DFT results

Task: estimate the r2SCAN+rVV10 result for CdCoAl$_4$O$_8$ in F$\bar{4}$3m, no. 216 (in the unit cell of CoCuAl$_4$O$_8$).
Answer: largest spin moment on one atom 2.516 μB

Task: estimate the HLE16 result for Sr$_3$In$_2$O$_6$ in I4/mmm, no. 139 ((001) biaxial strain, ε$_∥$ = +1.5%, ε$_⊥$ = 0).
Answer: electron effective mass 0.39 electron masses

Task: estimate the PET-OMAD-S (machine-learned potential) result for SrIn in P6$_3$/mmc, no. 194.
Answer: formation energy -0.29 eV per atom

Task: estimate the optB86b-vdW result for V5Mo3 in P4/mmm (+1.2% uniaxial strain along [001]).
Answer: density of states within about 0.2 eV of the Fermi level 1.053 states/eV per atom

Task: estimate the HISS result for Cs$_2$K$_3$AuO$_2$Te in P$\bar{4}$m2, no. 115 (in the unit cell of K$_3$Rb$_2$AuO$_2$Te).
Answer: electron effective mass 1.05 electron masses

Q: What does r²SCAN give for Y3Ga2Al2N7 in R3m?
A: The formation energy is -1.08 eV per atom.

Q: What does r²SCAN give for AuAlTi$_2$O$_6$ in P4/mmm, no. 123?
A: The theoretical band gap is 0.00 eV.

Q: What does GGA-PBEsol give for Cu2CdGeS2Te2 in Ama2 (+0.8% biaxial strain in the (100) plane)?
A: The volume is 23.7 Å³ per atom.